First-principles data

Formula; Symmetry; Method; Result
monoclinic Ba2Ag2Ga3; C2/m, #12; DFT-r2SCAN; "plasma frequency 3.42 eV; rms Fermi velocity 4.76 ×10⁵ m/s; resistivity times mean free path 21.4 ×10⁻¹⁶ Ω m²; lowest plasma frequency 3.11 eV; highest plasma frequency 3.84 eV; resistivity times mean free path along best axis 17.6 ×10⁻¹⁶ Ω m²"
tetragonal La5MgGa4; P4/mmm, #123; DFT-r2SCAN; "plasma frequency 2.70 eV; rms Fermi velocity 3.35 ×10⁵ m/s; resistivity times mean free path 27.9 ×10⁻¹⁶ Ω m²; lowest plasma frequency 2.14 eV; highest plasma frequency 2.93 eV; resistivity times mean free path along best axis 25.2 ×10⁻¹⁶ Ω m²"
hexagonal Pd6Zn2P; P-62m, #189; DFT-r2SCAN; "plasma frequency 4.34 eV; rms Fermi velocity 4.96 ×10⁵ m/s; resistivity times mean free path 14.2 ×10⁻¹⁶ Ω m²; lowest plasma frequency 4.05 eV; highest plasma frequency 4.87 eV; resistivity times mean free path along best axis 11.3 ×10⁻¹⁶ Ω m²"
hexagonal CeRhIn; P-62m, #189; DFT-r2SCAN; "plasma frequency 2.48 eV; rms Fermi velocity 1.86 ×10⁵ m/s; resistivity times mean free path 21.0 ×10⁻¹⁶ Ω m²; lowest plasma frequency 2.21 eV; highest plasma frequency 2.96 eV; resistivity times mean free path along best axis 14.9 ×10⁻¹⁶ Ω m²"
Pd4Cu5; I4/mmm; DFT-r2SCAN; "plasma frequency 5.95 eV; rms Fermi velocity 6.15 ×10⁵ m/s; resistivity times mean free path 9.81 ×10⁻¹⁶ Ω m²; lowest plasma frequency 5.85 eV; highest plasma frequency 6.15 eV; resistivity times mean free path along best axis 9.75 ×10⁻¹⁶ Ω m²"
hexagonal Sc2Ni3Al; P63/mmc, #194; DFT-r2SCAN; "plasma frequency 3.38 eV; rms Fermi velocity 3.12 ×10⁵ m/s; resistivity times mean free path 14.3 ×10⁻¹⁶ Ω m²; lowest plasma frequency 3.07 eV; highest plasma frequency 3.92 eV; resistivity times mean free path along best axis 10.7 ×10⁻¹⁶ Ω m²"
tetragonal ZrNiPdAl5; I4mm, #107; DFT-r2SCAN; "plasma frequency 3.88 eV; rms Fermi velocity 6.30 ×10⁵ m/s; resistivity times mean free path 21.6 ×10⁻¹⁶ Ω m²; lowest plasma frequency 2.57 eV; highest plasma frequency 4.39 eV; resistivity times mean free path along best axis 17.1 ×10⁻¹⁶ Ω m²"
Sr3Ca2Bi3; P63/mcm; r2SCAN+rVV10; "plasma frequency 0.39 eV; rms Fermi velocity 3.11 ×10⁵ m/s; lowest plasma frequency 0.28 eV; highest plasma frequency 0.54 eV; resistivity times mean free path along best axis 661 ×10⁻¹⁶ Ω m²; spin polarisation of current -44 %"
orthorhombic Y2Pd4Zn5; Fmmm, #69; DFT-r2SCAN; "plasma frequency 3.73 eV; rms Fermi velocity 4.51 ×10⁵ m/s; resistivity times mean free path 18.1 ×10⁻¹⁶ Ω m²; lowest plasma frequency 3.05 eV; highest plasma frequency 4.49 eV; resistivity times mean free path along best axis 13.5 ×10⁻¹⁶ Ω m²"
monoclinic Au5In6; C2/m, #12; DFT-r2SCAN; "plasma frequency 5.62 eV; rms Fermi velocity 8.56 ×10⁵ m/s; resistivity times mean free path 14.3 ×10⁻¹⁶ Ω m²; lowest plasma frequency 5.05 eV; highest plasma frequency 6.01 eV; resistivity times mean free path along best axis 12.9 ×10⁻¹⁶ Ω m²"
orthorhombic MnCr2MoO8; Cmmm, #65; r2SCAN+U; "plasma frequency 1.56 eV; rms Fermi velocity 1.91 ×10⁵ m/s; resistivity times mean free path 41.8 ×10⁻¹⁶ Ω m²; lowest plasma frequency 1.12 eV; highest plasma frequency 1.83 eV; resistivity times mean free path along best axis 32.1 ×10⁻¹⁶ Ω m²"
orthorhombic TiNb2Rh3; Cmmm, #65; DFT-r2SCAN; "plasma frequency 4.53 eV; rms Fermi velocity 4.02 ×10⁵ m/s; resistivity times mean free path 11.8 ×10⁻¹⁶ Ω m²; lowest plasma frequency 3.08 eV; highest plasma frequency 5.10 eV; resistivity times mean free path along best axis 9.33 ×10⁻¹⁶ Ω m²"
Fe2Co; Cmcm; DFT-r2SCAN; "plasma frequency 6.40 eV; rms Fermi velocity 7.12 ×10⁵ m/s; resistivity times mean free path 11.0 ×10⁻¹⁶ Ω m²; lowest plasma frequency 6.25 eV; highest plasma frequency 6.51 eV; resistivity times mean free path along best axis 10.8 ×10⁻¹⁶ Ω m²"
tetragonal BaIn6Ge2; P4/mmm, #123; DFT-r2SCAN; "plasma frequency 5.40 eV; rms Fermi velocity 8.00 ×10⁵ m/s; resistivity times mean free path 14.4 ×10⁻¹⁶ Ω m²; lowest plasma frequency 5.28 eV; highest plasma frequency 5.46 eV; resistivity times mean free path along best axis 14.3 ×10⁻¹⁶ Ω m²"
orthorhombic LuPa2O6; Immm, #71; DFT-r2SCAN; "plasma frequency 1.34 eV; rms Fermi velocity 1.67 ×10⁵ m/s; resistivity times mean free path 47.0 ×10⁻¹⁶ Ω m²; lowest plasma frequency 0.90 eV; highest plasma frequency 1.84 eV; resistivity times mean free path along best axis 25.4 ×10⁻¹⁶ Ω m²"
cubic ScCu2Zn; Fm-3m, #225; DFT-r2SCAN; "plasma frequency 5.72 eV; rms Fermi velocity 5.62 ×10⁵ m/s; resistivity times mean free path 9.05 ×10⁻¹⁶ Ω m²"
orthorhombic MgAuO2; Cmmm, #65; DFT-r2SCAN; "plasma frequency 0.98 eV; rms Fermi velocity 1.94 ×10⁵ m/s; resistivity times mean free path 133 ×10⁻¹⁶ Ω m²; lowest plasma frequency 0.72 eV; highest plasma frequency 1.26 eV; resistivity times mean free path along best axis 86.0 ×10⁻¹⁶ Ω m²"
orthorhombic Pr5Ni6In11; Cmmm, #65; DFT-r2SCAN; "plasma frequency 2.07 eV; rms Fermi velocity 3.15 ×10⁵ m/s; resistivity times mean free path 39.6 ×10⁻¹⁶ Ω m²; lowest plasma frequency 1.30 eV; highest plasma frequency 3.01 eV; resistivity times mean free path along best axis 20.9 ×10⁻¹⁶ Ω m²"
tetragonal Cu3GaS4; I-42m, #121; DFT-r2SCAN; "plasma frequency 3.58 eV; rms Fermi velocity 3.39 ×10⁵ m/s; resistivity times mean free path 14.6 ×10⁻¹⁶ Ω m²"
hexagonal CaMg2Zn6; P6/mmm, #191; DFT-r2SCAN; "plasma frequency 6.13 eV; rms Fermi velocity 8.80 ×10⁵ m/s; resistivity times mean free path 12.4 ×10⁻¹⁶ Ω m²; lowest plasma frequency 5.71 eV; highest plasma frequency 6.91 eV; resistivity times mean free path along best axis 10.5 ×10⁻¹⁶ Ω m²"
monoclinic BiTeO4; C2/c, #15; DFT-r2SCAN; "plasma frequency 2.43 eV; rms Fermi velocity 4.48 ×10⁵ m/s; resistivity times mean free path 41.5 ×10⁻¹⁶ Ω m²; lowest plasma frequency 1.34 eV; highest plasma frequency 3.24 eV; resistivity times mean free path along best axis 23.1 ×10⁻¹⁶ Ω m²"
C11b HfPd2; -; DFT-r2SCAN; "plasma frequency 4.82 eV; rms Fermi velocity 5.04 ×10⁵ m/s; resistivity times mean free path 11.8 ×10⁻¹⁶ Ω m²; lowest plasma frequency 4.03 eV; highest plasma frequency 5.18 eV; resistivity times mean free path along best axis 10.6 ×10⁻¹⁶ Ω m²"
tetragonal Sc5Pd4Ag; P4/mmm, #123; DFT-r2SCAN; "plasma frequency 5.74 eV; rms Fermi velocity 5.91 ×10⁵ m/s; resistivity times mean free path 9.15 ×10⁻¹⁶ Ω m²; lowest plasma frequency 5.06 eV; highest plasma frequency 6.05 eV; resistivity times mean free path along best axis 8.54 ×10⁻¹⁶ Ω m²"
monoclinic ScPt2Si2; C2/m, #12; DFT-r2SCAN; "plasma frequency 4.66 eV; rms Fermi velocity 6.63 ×10⁵ m/s; resistivity times mean free path 16.0 ×10⁻¹⁶ Ω m²; lowest plasma frequency 4.08 eV; highest plasma frequency 5.58 eV; resistivity times mean free path along best axis 11.1 ×10⁻¹⁶ Ω m²"
Mn4Sb3; C2/m; DFT-r2SCAN; "plasma frequency 2.39 eV; rms Fermi velocity 3.39 ×10⁵ m/s; resistivity times mean free path 31.9 ×10⁻¹⁶ Ω m²; lowest plasma frequency 1.93 eV; highest plasma frequency 2.86 eV; resistivity times mean free path along best axis 24.0 ×10⁻¹⁶ Ω m²"
rhombohedral Ti2Pt3Zn2; R-3m, #166; DFT-r2SCAN; "plasma frequency 2.74 eV; rms Fermi velocity 3.10 ×10⁵ m/s; resistivity times mean free path 22.2 ×10⁻¹⁶ Ω m²; lowest plasma frequency 2.27 eV; highest plasma frequency 2.95 eV; resistivity times mean free path along best axis 19.9 ×10⁻¹⁶ Ω m²"
LaNiZn2Ga; P4/mmm; DFT-r2SCAN; "plasma frequency 2.65 eV; rms Fermi velocity 4.45 ×10⁵ m/s; resistivity times mean free path 33.3 ×10⁻¹⁶ Ω m²; lowest plasma frequency 2.59 eV; highest plasma frequency 2.75 eV; resistivity times mean free path along best axis 33.0 ×10⁻¹⁶ Ω m²"
ZrTa2Ir2Ga2; R-3m; DFT-r2SCAN; "plasma frequency 1.55 eV; rms Fermi velocity 3.04 ×10⁵ m/s; resistivity times mean free path 68.2 ×10⁻¹⁶ Ω m²; lowest plasma frequency 1.05 eV; highest plasma frequency 1.75 eV; resistivity times mean free path along best axis 56.2 ×10⁻¹⁶ Ω m²"
tetragonal MgCu5Al2; I41/amd, #141; DFT-r2SCAN; "plasma frequency 7.51 eV; rms Fermi velocity 10.8 ×10⁵ m/s; resistivity times mean free path 9.63 ×10⁻¹⁶ Ω m²; lowest plasma frequency 7.42 eV; highest plasma frequency 7.55 eV; resistivity times mean free path along best axis 9.48 ×10⁻¹⁶ Ω m²"
tetragonal Sc2TaRh5B2; P4/mbm, #127; DFT-r2SCAN; "plasma frequency 3.87 eV; rms Fermi velocity 4.94 ×10⁵ m/s; resistivity times mean free path 17.4 ×10⁻¹⁶ Ω m²; lowest plasma frequency 1.81 eV; highest plasma frequency 6.19 eV; resistivity times mean free path along best axis 7.23 ×10⁻¹⁶ Ω m²"
cubic RuPtCuSi; F-43m, #216; DFT-r2SCAN; "plasma frequency 5.63 eV; rms Fermi velocity 6.93 ×10⁵ m/s; resistivity times mean free path 11.2 ×10⁻¹⁶ Ω m²"
orthorhombic La2PdCu3; Pmm2, #25; DFT-r2SCAN; "plasma frequency 4.46 eV; rms Fermi velocity 4.78 ×10⁵ m/s; resistivity times mean free path 12.9 ×10⁻¹⁶ Ω m²; lowest plasma frequency 3.72 eV; highest plasma frequency 4.83 eV; resistivity times mean free path along best axis 11.3 ×10⁻¹⁶ Ω m²"